Formula & Space group & Theory & Result \\
\hline
Fe1 Mn2 Ru1 & P4mm & r2SCAN meta-GGA & calculated bandgap 0.00 eV \\
Na2CdBr4 & Cmmm & r2SCAN+rVV10 shifted to the HSE06 gap & long-wavelength index of refraction 1.80; high-frequency dielectric constant 3.22; 589 nm refractive index 1.83; birefringence Δn at long wavelengths 0.021; Δn(589 nm) 0.024; Abbe coefficient 29 \\
Cu1 Ga3 Hf2 & Cm & r2SCAN meta-GGA & Cu–Ga nearest-neighbor distance 2.37 Å; nearest-neighbour Ga–Ga distance 2.49 Å; Hf–Ga nearest-neighbor distance 2.82 Å \\
BiCoPa2O8 & I-4 & HSE06 hybrid DFT & calculated bandgap 2.10 eV \\
damiaoite (PtIn2) & - & r2SCAN meta-GGA & Drude plasma energy ħΩ_p 8.03 eV; r.m.s. Fermi speed 12.1 ×10⁵ m/s; ρ·λ 9.48 ×10⁻¹⁶ Ω m² \\
B20 FeGe & P213 & r2SCAN meta-GGA & number of 3d electrons per iron atom in filled states 6.9; centre of gravity of the occupied Fe 3d states with respect to the Fermi energy -2.62 eV; number of 4s electrons per germanium atom in filled states 1.5; centre of gravity of the occupied Ge 4s states with respect to the Fermi energy -9.31 eV; number of 4p electrons per germanium atom in filled states 2.9; centre of gravity of the occupied Ge 4p states with respect to the Fermi energy -4.55 eV \\
MnFe6P4 & P-6m2 & r2SCAN meta-GGA & Drude plasma energy ħΩ_p 3.11 eV; r.m.s. Fermi speed 2.94 ×10⁵ m/s; ρ·λ 18.3 ×10⁻¹⁶ Ω m²; lowest free-carrier plasma energy 2.67 eV; largest intraband plasma frequency 3.84 eV; electrical resistivity times electron mean free path (ρ·λ) for transport along the best axis 12.0 ×10⁻¹⁶ Ω m² \\
Cu4 Ir2 La3 & C2/m & r2SCAN meta-GGA & single-crystal elastic constant C11 108 GPa; single-crystal elastic constant C12 85.1 GPa; single-crystal elastic constant C13 66.9 GPa; single-crystal elastic constant C22 140 GPa; single-crystal elastic constant C23 82.2 GPa; single-crystal elastic constant C33 123 GPa \\
Cu1 O4 Pd1 Sr2 & P4/mmm & r2SCAN+U & mean Bader basin volume V_Bader of Sr 15.5 Å³; mean Bader basin volume V_Bader of Cu 11.8 Å³; mean Bader basin volume V_Bader of Pd 16.5 Å³; mean Bader basin volume V_Bader of O 12.4 Å³ \\
Br5 Cl1 Cs2 Os1 & I4mm & r2SCAN+rVV10 & Os–Cl nearest-neighbor distance 2.32 Å; Os–Br nearest-neighbor distance 2.47 Å; Cs–Br nearest-neighbor distance 3.71 Å \\
Au3 Ba3 Pd2 & Cmcm & r2SCAN meta-GGA & optical absorption per unit volume of a small spherical particle in water between 400 and 700 nm 23 μm²/μm³; optical absorption per unit volume of a small spherical particle in water between 700 and 1350 nm 9.3 μm²/μm³ \\
C16H10CdN4O4S2 & P-1 & r2SCAN+rVV10 & formation energy -0.26 eV per atom \\
In12 Mg1 Sn6 & R-3 & r2SCAN meta-GGA & number of 5s electrons per indium atom in filled states 1.3; centre of gravity of the occupied In 5s states with respect to the Fermi energy -4.79 eV; number of 5p electrons per indium atom in filled states 1.8; centre of gravity of the occupied In 5p states with respect to the Fermi energy -3.56 eV; number of 5s electrons per tin atom in filled states 1.6; centre of gravity of the occupied Sn 5s states with respect to the Fermi energy -6.76 eV \\
Au3 Ga1 Pd4 & I4/mmm & r2SCAN meta-GGA & number of 4p electrons per gallium atom in filled states 2.0; centre of gravity of the occupied Ga 4p states with respect to the Fermi energy -4.16 eV \\
Sc4GaSiC2 & P-6m2 & r2SCAN meta-GGA & volume per atom 16.8 Å³/atom \\
LaTiPt2Cu & I-4m2 & r2SCAN meta-GGA & unscreened Drude plasma energy 3.26 eV; smallest principal Drude plasma energy ħω_p 2.53 eV; lowest bulk plasmon energy 11.74 eV; solar absorptivity of the opaque material 43 %; VLT (10 nm film) 23 %; spectral width of the hyperbolic regime 0.00 eV \\
F7 Fe5 O3 & C2 & r2SCAN+U & formation energy -2.25 eV per atom \\
Y3Pd2PtSn3 & P-62m & r2SCAN meta-GGA & ε1 at 633 nm 0.17; ε″(633 nm) 18 \\
Bi1 S8 Ti4 & C2 & r2SCAN meta-GGA & B/G ratio 1.63; P-wave velocity VP 4.96 km/s; S-wave velocity VS 2.88 km/s; mean sound velocity vm 3.20 km/s; Debye temp. 342 K; minimum lattice thermal conductivity κ_min 0.77 W/m-K \\
Hf2 Pd4 Sb4 Zr1 & I-42m & r2SCAN meta-GGA & Hf–Pd nearest-neighbor distance 2.69 Å; Pd–Sb nearest-neighbor distance 2.69 Å; Zr–Pd nearest-neighbor distance 2.70 Å \\
La1 Te2 & Immm & r2SCAN+rVV10 & electron effective mass for density of states calculations 3.4 m_0; effective density of states for electrons at T = 300 K 1.6e+20 per cm³; spacing of the two lowest CBs 0.88 eV; hole effective mass mh* 0.47 m_0; valence-band density-of-states effective mass 0.84 m_0; effective density of states in the valence band at 300 K 1.9e+19 per cm³ \\
Ga3 Ge1 Rh2 Sc2 & Cm & r2SCAN meta-GGA & reflectance (λ = 450 nm) 47 %; reflectance (λ = 550 nm) 44 %; reflectance (λ = 633 nm) 54 %; reflectance (λ = 650 nm) 55 % \\
Co1 O6 Te1 Zn1 & P-31c & r2SCAN+U & band gap pressure coefficient -14.4 meV/GPa; calculated hydrostatic deformation potential of the gap (dE_g/dlnV) 2.10 eV; calculated logarithmic volume derivative of the minimum direct bandgap 2.26 eV; d ln M/d ln V 1.01; bulk modulus −V(∂P/∂V) 146 GPa \\
Ca1 Ni1 Np1 O6 & C2/c & r2SCAN+U & modulus of the nickel nuclear quadrupole coupling e²Qq/h 16.0 MHz; highest ν_NQR(Ni) 8.01 MHz \\